| compound | space group | case | theory | result |
|---|---|---|---|---|
| Au3ScO6 | P-1 | temperature: 900, bands: hse06, carriers: electrons, doping: 19 | AMSET without the carriers' screening of phonons (r2SCAN's bands fitted to HSE06's, with spin-orbit coupling) | Fröhlich scattering rate for electrons in the pristine material at 900 K 649.1 per ps |
| AgGaAl2Sb2Te2 | P-4m2, no. 115 | temperature: 900, bands: hse06, carriers: electrons, doping: 19 | AMSET without the carriers' screening of phonons (r2SCAN's bands fitted to HSE06's, with spin-orbit coupling) | Fröhlich scattering rate for electrons in the pristine material at 900 K 43.4 per ps; thermoelectric power from AMSET for 10¹⁹ electrons/cm³ at 900 K -241 μV K⁻¹ |
| ordered W0.875Mo0.125Te2 | P-6m2, no. 187 | temperature: 900, bands: hse06, carriers: electrons, doping: 19 | AMSET without the carriers' screening of phonons (r2SCAN's bands fitted to HSE06's, with spin-orbit coupling) | Fröhlich scattering rate for electrons in the pristine material at 900 K 18.9 per ps; thermoelectric power from AMSET for 10¹⁹ electrons/cm³ at 900 K -546 μV K⁻¹ |
| Cu2SiTe3 | Cc, no. 9 | temperature: 900, bands: hse06, carriers: electrons, doping: 19 | AMSET without the carriers' screening of phonons (r2SCAN's bands fitted to HSE06's, with spin-orbit coupling) | Fröhlich scattering rate for electrons in the pristine material at 900 K 37.3 per ps; thermoelectric power from AMSET for 10¹⁹ electrons/cm³ at 900 K -421 μV K⁻¹ |
| AuInSnTe4 | I-4 | temperature: 900, bands: hse06, carriers: electrons, doping: 19 | AMSET without the carriers' screening of phonons (r2SCAN's bands fitted to HSE06's, with spin-orbit coupling) | Fröhlich scattering rate for electrons in the pristine material at 900 K 53.6 per ps; thermoelectric power from AMSET for 10¹⁹ electrons/cm³ at 900 K -276 μV K⁻¹ |
| Sn3Te2Se | Pnma, no. 62 | temperature: 900, bands: hse06, carriers: electrons, doping: 19 | AMSET without the carriers' screening of phonons (r2SCAN's bands fitted to HSE06's, with spin-orbit coupling) | Fröhlich scattering rate for electrons in the pristine material at 900 K 112.4 per ps; thermoelectric power from AMSET for 10¹⁹ electrons/cm³ at 900 K -335 μV K⁻¹ |